Simulation summary

1. rhodium silicide in Pnma, Ar in an interstitial position (Arᵢ), alternative low-energy site, Ar kicks out a host Si atom and occupies its site, coordinated by 6 Rh and 1 Si, 0.51 Å from the nearest ideal Si position, with host Si displaced off-lattice: RPBE on rescaled r2SCAN geometries (remark: not checked against measurements; the small cell strains the interstitial, raising its energy) E − E_ref (no ZPE, ref. = most stable site in r2SCAN, with Ar adjacent to 4 Rh + 3 Si and host Si moved off-lattice) 0.22 eV